Simulation summary

When MoNb4O13 [#6] is calculated with r2SCAN, the calculated density is 4.40 g/cm3, the E_compound − E_competing phases is 42 meV per atom and the cohesion energy is 6.47 eV/atom.

We ran HSEsol on LaSb3S6 [#14] and found that its calculated band gap is 2.07 eV.

When LiTiW6Si14N28 [R3] is calculated with r2SCAN+rVV10 (remark: with most of the surface rearranged), the weighted surface energy γ̄ (Wulff shape) is 0.73 J m⁻², the fractional area of the dominant set of symmetry-equivalent faces on the Wulff polyhedron is 85 %, the equilibrium morphology flatness is 10.35, the particle elongation (Gibbs–Wulff construction) is 1 and the equilibrium crystal shape (ECS) sphericity Ψ is 0.43.

We ran r2SCAN on the (1 0 1) surface plane of Ni5Ge3 [#15] (nonmagnetic calculation) and found that its vacuum work function is 4.91 eV.

When a neutral O vacancy in TiGe2O6 [Pbcn] (O-rich) is calculated with r2SCAN, the formation enthalpy is 4.74 eV.

When TiMn5Ca3Sr3O18 [#143] is calculated with r2SCAN+U, the net magnetization is 0.00 μ_B/atom.

We ran r2SCAN on the (10-11) surface plane of Zr32O9N27 [#157] and found that its surface energy is 2.00 J m⁻².

We ran PBEsol on Sc2SbSe [#166] and found that its net magnetization is 0.00 μ_B/atom.